{"formula": "RuO₂* on O-precovered Ru(0001), 9.8 O nm⁻²", "case": "A = 1.02 nm²", "xc": "rev-vdW-DF2", "Bader charge on the adsorbate (net) [e]": -0.19, "ΔΦ (after minus before adsorption) [eV]": 0.07, "highest harmonic vibrational frequency of the adsorbate [cm-1]": 953}
{"formula": "cyclo[CCCHCHCH] adsorbed on Al/Ni-terminated NiAl(110)", "xc": "rev-vdW-DF2", "Bader charge on the adsorbate (net) [e]": -1.64, "work-function difference between the surface with and without the adsorbate, one adsorbate per 0.94 nm² [eV]": -0.21, "highest harmonic vibrational frequency of the adsorbate [cm-1]": 3127}
{"formula": "atomic H adsorbed on Si-terminated CoSi2(111) precovered with 16.1 Si per nm²", "case": "A = 1.12 nm²", "xc": "rev-vdW-DF2", "Bader charge on the adsorbate (net) [e]": -0.60, "ΔΦ (after minus before adsorption) [eV]": -0.08, "highest harmonic vibrational frequency of the adsorbate [cm-1]": 2043}
{"formula": "SiMe2(NMe2)2 adsorbed on a free sheet of graphene", "case": "coverage 0.77 per nm², intact", "xc": "r2SCAN+rVV10", "Bader charge on the adsorbate (net, positive for electron loss) [e]": 0.00, "change in surface work function due to the adsorbate [eV]": -0.09}
{"formula": "SiH(NMe2)3 adsorbed on bare β-Ga2O3(010)", "case": "intact molecule, surface coverage 0.73 nm^-2", "xc": "r2SCAN+rVV10", "remark": "the surface is metastable, as it has a lower form; at best metastable, as a reacted form is lower in r2SCAN+rVV10", "Bader charge on the adsorbate (net, positive for electron loss) [e]": 0.38, "adsorption-induced vacuum level shift [eV]": -1.08}
{"formula": "V(NMe2)4 adsorbed on bare Cu(111)", "case": "intact molecule, surface coverage 1.14 nm^-2", "xc": "r2SCAN+rVV10", "Bader charge on the adsorbate (net, positive for electron loss) [e]": -0.04, "change in surface work function due to the adsorbate [eV]": -2.20, "adsorbate magnetic moment, Hirshfeld spin analysis, magnitude [μB]": 1.02}
{"formula": "trisilylamine adsorbed on Mo(110), with half a layer of O in threefold hollows (2×1)", "case": "intact molecule, surface coverage 0.89 nm^-2", "xc": "r2SCAN+rVV10", "remark": "at best metastable, as a reacted form is lower in r2SCAN+rVV10", "Bader charge on the adsorbate (net, positive for electron loss) [e]": 0.09, "change in surface work function due to the adsorbate [eV]": -0.80}
{"formula": "(benzene)(1,3-cyclohexadiene)ruthenium adsorbed on bare TiN(100)", "case": "intact molecule, surface coverage 0.86 nm^-2", "xc": "r2SCAN+rVV10", "remark": "partly dissociated, with a bond stretched by over 18%", "Bader charge on the adsorbate (net, positive for electron loss) [e]": -0.69, "change in surface work function due to the adsorbate [eV]": 0.19}